Calculated properties

tetragonal (P42/nmc) Hf0.5Zr0.5O2 with Ce on 6.25% of the cation sites (clamped to the polar phase's (001) plane at -2% biaxial strain, in its own lowest orientation, one quasi-random Hf15Zr15Ce2O64 cell) was studied in r2SCAN+rVV10, where its average Bader charge per Ce atom equals 2.41 e, its average Bader charge per Hf atom equals 2.73 e, its average Bader charge per Zr atom equals 2.70 e and its average Bader charge per O atom equals -1.35 e. Within r2SCAN+rVV10, Ce:ZrO2 in the antipolar Pbca phase, 6.25 cation% Ce (polar-phase (001) in-plane lattice, ε∥ = -3%, this phase in its lowest-energy epitaxial orientation, single quasirandom Zr30Ce2O64 supercell) is found to have an average Bader charge per Ce atom of 2.41 e, an average Bader charge per Zr atom of 2.69 e and an average Bader charge per O atom of -1.33 e. ZrO2:Ce (Pca2₁, Ce on 12.5% of cation sites) ((111) film, -2% epitaxial strain, one Zr28Ce4O64 SQS supercell) was studied in r2SCAN+rVV10, where its average Bader charge per Ce atom equals 2.41 e, its average Bader charge per Zr atom equals 2.69 e and its average Bader charge per O atom equals -1.33 e. Ce:HfO2 in the antipolar Pbca phase, 6.25 cation% Ce (polar-phase (111) in-plane lattice, ε∥ = -1%, this phase in its lowest-energy epitaxial orientation, single quasirandom Hf30Ce2O64 supercell) was studied in r2SCAN+rVV10, where its average Bader charge per Ce atom equals 2.41 e, its average Bader charge per Hf atom equals 2.73 e and its average Bader charge per O atom equals -1.35 e.